DFT results

With DFT (LDA), we obtain for polar orthorhombic (Pca21) Hf0.5Zr0.5O2 with Y on 12.5% of the cation sites and F on 6.25% of the anion sites (0 GPa, Hf14Zr14Y4O60F4 quasirandom supercell, single configuration) a mean static relative permittivity at constant strain of 21.7, a static dielectric tensor component ε_11 at fixed strain, with 1 along the long axis a of 19.0, a low-frequency dielectric constant along [010], clamped cell of 22.8 and a static relative permittivity ε_r along the polar c-axis at constant strain of 23.3. Calculations on the Cu–Sn complex (Cu_i–Sn_Hf) in m-HfO2 (charge 0, spin 1/2, about C1 symmetry, nucleus: O with 2 Hf at 2.02 to 2.12 Å and 1 Sn at 2.17 Å, 2.17 Å from the atom with the most spin) with DFT-HSE06 (remark: this charge is never the stable one) yield a ¹⁷O Fermi contact term of -93.1 MHz, an anisotropic ¹⁷O hyperfine coupling constant b (A∥ = a + 2b) of -13.2 MHz, an oxygen-17 quadrupole coupling constant (QCC) of -1.97 MHz, an electric field gradient asymmetry parameter of 0.47, a spin density integrated over the atom's Voronoi cell of 0.085 electrons and a s-orbital spin population in the atom's PAW sphere of 0.011 electrons.